With r2SCAN, we obtain for InPtMgCa (Amm2) a L* value of 75, an a* coordinate in CIELAB color space of 7, a CIELAB b* of -2 and a CIELAB chroma of 7.
Calculations on Zn<sub>2</sub>Ag<sub>3</sub> (Fdd2) with r2SCAN yield a L* value of 89, an a* coordinate in CIELAB color space of -2, a CIELAB b* of 1 and a CIELAB chroma of 3.
Calculations on Au<sub>3</sub>Ag<sub>2</sub>S<sub>3</sub> (C2) with r2SCAN+rVV10 yield a L* value of 58, an a* coordinate in CIELAB color space of 1, a CIELAB b* of -9 and a CIELAB chroma of 9.
Calculations on AuScY<sub>2</sub>C (P4/mmm) with r2SCAN yield a L* value of 70, an a* coordinate in CIELAB color space of 2, a CIELAB b* of 1 and a CIELAB chroma of 2.
Calculations on Zn<sub>3</sub>LaGe<sub>2</sub> (C2/m) with r2SCAN yield a L* value of 80, an a* coordinate in CIELAB color space of 2, a CIELAB b* of 0.00 and a CIELAB chroma of 2.
Calculations on AuCuRhMg (F-43m) with r2SCAN yield a L* value of 79, an a* coordinate in CIELAB color space of 3, a CIELAB b* of 4 and a CIELAB chroma of 5.
With r2SCAN, we obtain for CaSc2Zn3 (P4/mmm) a L* value of 74, an a* coordinate in CIELAB color space of -1, a CIELAB b* of -1 and a CIELAB chroma of 1.
Calculations on ScAgZn11 (C2/m) with r2SCAN yield a L* value of 82, an a* coordinate in CIELAB color space of 2, a CIELAB b* of -4 and a CIELAB chroma of 5.